ScHfCoCu intermetallic in F4̄3m by r2SCAN meta-GGA -> nearest-neighbour Hf–Co distance 2.76 Å, nearest-neighbour Sc–Co distance 2.76 Å, nearest-neighbour Sc–Cu distance 2.76 Å
Ti5VS10 in P-1 by r2SCAN meta-GGA -> nearest-neighbour Ti–S distance 2.38 Å, nearest-neighbour V–S distance 2.45 Å
Hf₂NiPt₉ intermetallic in P4/mmm by r2SCAN meta-GGA -> nearest-neighbour Ni–Pt distance 2.76 Å, nearest-neighbour Pt–Pt distance 2.76 Å, nearest-neighbour Hf–Pt distance 2.78 Å
CsNa2Te2 in P21/m by r2SCAN+rVV10 -> nearest-neighbour Na–Te distance 3.01 Å, nearest-neighbour Cs–Te distance 3.69 Å
Sc5Mg2Cu2In in P4/mbm by r2SCAN meta-GGA -> nearest-neighbour Sc–Cu distance 2.61 Å, nearest-neighbour Sc–In distance 3.02 Å, nearest-neighbour Mg–Cu distance 3.18 Å
Pt2Zn13 in P-1 by r2SCAN meta-GGA -> nearest-neighbour Zn–Zn distance 2.53 Å, nearest-neighbour Pt–Zn distance 2.56 Å
Nb₃Mo₂Au intermetallic in P4/mmm by r2SCAN meta-GGA -> nearest-neighbour Nb–Mo distance 2.73 Å, nearest-neighbour Nb–Au distance 2.88 Å
C₁₀H₁₂CoNO₇P in P1̄ by r2SCAN+rVV10 -> nearest-neighbour Co–O distance 2.06 Å
ScAg₂In intermetallic in Fm3̄m by r2SCAN meta-GGA -> nearest-neighbour Ag–In distance 2.92 Å, nearest-neighbour Sc–Ag distance 2.92 Å
PbFePa2O8 in I-4 by r2SCAN meta-GGA -> nearest-neighbour Fe–O distance 1.94 Å, nearest-neighbour Pa–O distance 2.18 Å, nearest-neighbour Pb–O distance 2.24 Å
Y3MgRuIr2Zn2 in Amm2 by r2SCAN meta-GGA -> nearest-neighbour Ru–Zn distance 2.60 Å, nearest-neighbour Mg–Ru distance 2.68 Å, nearest-neighbour Ir–Zn distance 2.72 Å, nearest-neighbour Y–Ru distance 2.74 Å, nearest-neighbour Y–Ir distance 2.89 Å
Pt₂InSn₂ intermetallic in P6₃/mmc by r2SCAN meta-GGA -> nearest-neighbour Pt–Sn distance 2.68 Å, nearest-neighbour Pt–In distance 2.87 Å